Pd3S (Cmcm, No. 63) by r2SCAN -> magnetic moment 0.00 μB per atom